{"compound": "F2 Ti1", "space_group": "Fm-3m", "method": "GGA-PBEsol", "ρ_calc [g/cc]": 4.306, "avg. NN distance rNN [Å]": 2.207, "a [Å]": 5.098, "⟨dNN⟩ (F site, 10-fold coordination) [Å]": 2.412, "expt.": "a = 5.156 Å (fluorite); F2 Ti1 (phase not stated): density = 3.79 g/cm³ (powder, 298 K)"}
{"compound": "L12 Mg3In", "space_group": "Pm-3m", "method": "GGA-PBEsol", "ρ_calc [g/cc]": 3.533, "avg. NN distance rNN [Å]": 3.148, "a [Å]": 4.452, "⟨dNN⟩ (Mg site, 12-fold coordination) [Å]": 3.148}
{"compound": "Nb2S3Te", "space_group": "P3m1", "method": "PBE+D3(BJ)", "ρ_calc [g/cc]": 5.624, "avg. NN distance rNN [Å]": 2.518, "a [Å]": 3.378, "length of lattice vector c [Å]": 12.24, "⟨dNN⟩ (Nb site, 6-fold coordination) [Å]": 2.550}
{"compound": "Co1 Cs2 O4 Si1", "space_group": "Cmc2_1", "system": "ferromagnetic (001) sheets with alternating magnetization", "method": "GGA-PBEsol", "ρ_calc [g/cc]": 4.809, "avg. NN distance rNN [Å]": 2.020}